We ran transition-state theory with Eckart tunneling on PBE0-D3(BJ)//ωB97X-D3(BJ) on the gas-phase conversion of BCl(OH)₂ to B(OH)₃ via protonolysis by H₂O with release of HCl (remark: the same calculation in ωB97M-V missed its lab check on rates) and found that its decadic logarithm of the reaction rate constant in cm³ per molecule per second at 100 °C in the high-pressure limit is -19.6, its decadic logarithm of the reaction rate constant in cm³ per molecule per second at 200 °C in the high-pressure limit is -18.2, its decadic logarithm of the reaction rate constant in cm³ per molecule per second at 300 °C in the high-pressure limit is -17.3 and its decadic logarithm of the reaction rate constant in cm³ per molecule per second at 400 °C in the high-pressure limit is -16.6.

We ran r2SCAN meta-GGA on symmetric [12̄10] tilt GB on the (202̄5) plane in hcp Hf (remark: not checked against measurements; a lower structure may exist) and found that its work of separation is 3.45 J m-2.

We ran ωB97M-V//ωB97X-D3(BJ) (ωB97X-V for some structures) on an intermediate of the gas-phase ligand exchange MoHCl4 + BH3 → MoH2Cl3 + BH2Cl (doublet, with both the old and the new bonds, off the path) (remark: not checked against measurements) and found that its H − H(separated reactants) at 298 K is -86.4 kJ mol⁻¹.

When FE Hf₀.₅Zr₀.₅O₂(111) (Pca2_1) between (111)-oriented platinum plates with no voltage across them (6 cation planes thick, ordered alloy, fcc Pt strained to fit the film, abrupt single-domain model, polarization counted from cubic fluorite, with W in place of all the outermost cations and 1 O added for each outermost cation at its top interface) is calculated with LDA on r²SCAN+rVV10 geometries (remark: not checked against measurements; an electrode reconstructed), the Eup − E_down per unit area is 0.08 J m-2.

When interstitial Cd in ZrC (Fm-3m) is calculated with RPBE on r²SCAN geometries (remark: not checked against measurements; it pushes an atom of C off its site), the heat of solution of Cd from bulk cadmium is 7.74 eV.

When ZrO₂ in the centrosymmetric, antipolar orthorhombic Pbca structure (pinned to the (101) surface mesh of the polar phase at -2% biaxial strain, own lowest-energy film orientation) is calculated with DFT (PBEsol) (remark: not checked against measurements), the shortest pseudocubic lattice parameter is 4.950 Å, the intermediate edge length of the pseudocubic cell is 5.057 Å and the longest pseudocubic lattice parameter is 5.243 Å.

When B(N)-C(N) in hexagonal boron nitride (at the measured lattice, charge 0, spin 1/2, about C1 symmetry, nucleus: B with 2 N at 1.45 to 1.48 Å and 1 C at 1.61 Å, 3.36 Å from the atom with the most spin) is calculated with r²SCAN on HSE06 geometries, the ¹¹B quadrupolar coupling constant CQ is 3.51 MHz and the Voronoi atomic spin population ρ is 0.042 electrons.

We ran r²SCAN+rVV10 on one N2 molecule in Na₂Si₂O₅ in the amorphous state (at one cell's bottleneck, in a ring of 2 Na, 3 Si and 5 O atoms, centred 1.27 Å from the nearest atom of the undisturbed glass, closest contact N to Na 2.46 Å) (remark: a learned potential made the glass; bonds of the glass change; a lower path may be missing) and found that its hopping distance for the barrier crossing is 3.3 Å, its largest net host-atom displacement for the hop across the barrier is 0.8 Å, its ΔE‡ for that one hop from the shallower to the deeper site (coarser settings) is 0.32 eV and its hopping barrier for that one jump from its deeper minimum, using coarser settings is 0.56 eV.